DFT results

When a (100) slab of ferroelectric orthorhombic zirconium(IV) oxide (8.0 Å slab) is calculated with PBE, the electron affinity is 3.40 eV. Experimentally, ZrO2 (phase not stated) has an electron affinity of 2.5 eV.
We ran PBEsol on the (110) surface of Mn2IrGe (F-43m) (4.1 Å film) and found that its density of states within about 0.2 eV of the Fermi level is 0.706 states/eV per atom, its spin polarisation near the Fermi level is -48.21 % and its largest spin moment on one atom is 3.718 μB.
When a freestanding sheet of IInTe (P2_1/c) (2 ML) is calculated with r2SCAN+D3(BJ), the electron affinity is 4.53 eV.
When the neutral copper vacancy (VCu) (next to 2 Ag, 7 Al and 3 Cu) in AgAl5Cu4 (Cm) (30-atom simulation cell) is calculated with r²SCAN, the density of states within about 0.4 eV of the Fermi level is 0.199 states/eV per atom.
We ran PBE on the neutral boron vacancy (VB) in B2Mo3 (P4/mbm) (30-atom simulation cell) and found that its density of states within about 0.4 eV of the Fermi level is 0.535 states/eV per atom.
When a neutral lithium interstitial defect (Li_i) in Se8SnTaTi2 (P2/m) (24-atom simulation cell, with respect to the elemental phases) is calculated with optB88-vdW (remark: doubtful: it includes the strain energy of another functional's geometry), the formation energy is -1.64 eV.
When a neutral antimony-on-copper antisite defect (SbCu) in CuSbSr (P6_3/mmc) (24-atom simulation cell, with respect to the elemental phases) is calculated with r²SCAN, the formation energy is 1.13 eV.
When ordered Cs0.25K0.75 (Fm-3m) is calculated with r²SCAN, the density of states within about 0.4 eV of the Fermi level is 0.830 states/eV per atom and the energy of mixing from Cs and K in the Im-3m structure is 8.184 meV/atom.
When a freestanding sheet of Janus SSeSn (3 ML) is calculated with HSEsol (remark: doubtful), the electron affinity is 5.65 eV.
When L11 AgPt (R-3m) is calculated with EAM (force field), the volume is 15.3 Å³ per atom.
We ran BLYP on a (11-20) slab of Ag3Au (R-3m) (7.2 Å slab) (remark: doubtful: it includes the strain energy of another functional's geometry) and found that its surface energy is 0.66 J/m².
We ran LDA on a freestanding sheet of diantimony triselenide (Pnma) (1-layer-thick film) and found that its electron effective mass is 0.14 electron masses.
When the (11-20) surface of MgZn2S3 (R3m) (3.8 Å film) is calculated with HSEsol, the theoretical smallest direct gap is 4.362 eV.
We ran PBE+D4 on the neutral aluminum vacancy (VAl) (site 1 of 3) in ordered Ga0.5Al0.5N (P3m1) (48-atom simulation cell, with respect to the elemental phases) (remark: doubtful: it includes the strain energy of another functional's geometry) and found that its formation energy is 9.16 eV.
When the neutral nitrogen vacancy (VN) (next to 1 Al and 3 Ga) in AlGa6InN8 (P-42m) (32-atom simulation cell) is calculated with PBEsol, the mean outward shift of the defect site's first shell of neighbours is -0.026 Å and the largest shift of a host atom is 0.044 Å.
When a neutral Zr-on-Si antisite (site 1 of 2) in HfZrSi2O8 (I-4m2) (36-atom cell) is calculated with PBEsol, the theoretical widest gap near the Fermi level is 4.680 eV and the theoretical gap between filled and empty levels is 4.680 eV.